DFT results

At the r2SCAN+rVV10 level, TiCrNiAl (F-43m) (remark: doubtful: it includes the strain energy of another functional's geometry) shows a formation energy per atom of -0.31 eV per atom.
According to PBEsol+D3, Cu2SiS3 (Imm2, no. 44) (remark: without LO-TO splitting) has a highest Γ-point phonon frequency of 566 cm⁻¹.
According to MACE-MPA-0 (machine-learned potential), SrTa2S4O2 (C2) has an average volume per atom of 20.5 Å³/atom.
At the SevenNet-0 (machine-learned potential) level, LiInS2 (P-3m1) shows a B_0 of 41 GPa.
At the PBEsol level, the Mg-In-Cu-Ag compound MgInCu3Ag (R3m, no. 160) shows a formation energy per atom of -0.08 eV per atom.
According to HSE06, Mg2Pd3Zn (P4/mmm) has a B_0 of 111 GPa.
At the HSE06 level, KRbSb2S4 (C2, no. 5) ((001) in-plane biaxial strain of +0.8%) (remark: without LO-TO splitting) shows a highest Γ-point phonon frequency of 350 cm⁻¹.
At the optPBE-vdW level, Nb3Pd (Pm-3n) shows an average volume per atom of 17.6 Å³/atom.
According to SevenNet-l3i5 (machine-learned potential), the Cr-Mo-Pd-Zn compound CrMo2Pd6Zn3 (Cmmm, no. 65) (remark: not the ground state; doubtful: it relaxed to a cell whose proportions differ from the given one's by over 8%) has a formation energy per atom of -0.24 eV per atom.
At the PBEsol level, the Ta-Nb-Mo-Rh compound TaNb2Mo2Rh (I4mm, no. 107) (at p = 8 GPa) shows a lowest q = 0 optical phonon frequency ν_opt (minus sign if imaginary) of 77.75 cm⁻¹.
At the HSE06 level, the Y-Ni-Cu-Zn compound YNiCuZn (R3m, no. 160) shows a formation energy per atom of -0.32 eV per atom.
According to HSE06, the In-Zn compound InZn2 (C2/m, no. 12) has a calculated E_g of 0.00 eV.
According to LDA, the Hf-Pd-Ag-Al compound HfPdAgAl (F-43m, no. 216) (at p = 5 GPa) has a lowest q = 0 optical phonon frequency ν_opt (minus sign if imaginary) of 111.0 cm⁻¹.
According to MACE-MPA-0 (machine-learned potential), Ga6N2PAs3 (P3m1, no. 156) has an average volume per atom of 19.0 Å³/atom.
According to PBEsol, chalcopyrite SnZnAs2 (remark: without LO-TO splitting) has a highest Γ-point phonon frequency of 239 cm⁻¹.
According to LDA, NbAu3SeTe3 (R3m, no. 160) has a calculated E_g of 0.82 eV.